DFT results

According to r²SCAN+U, Mn2TiO6 (P-31m) has a mean phonon frequency (Mn) of 340 cm-1, a mean phonon frequency (Ti) of 263 cm-1 and a mean phonon frequency (O) of 479 cm-1.

According to r²SCAN+rVV10, Ag2CdGeTe3Se (Cm) has a mean phonon frequency of 112 cm-1, a Debye temperature of the mean phonon frequency of 215 K, a widest phonon gap of 41 cm-1, a zero point energy of 20.8 meV/atom and an isochoric specific heat at 298 K of 0.224 J/(g K).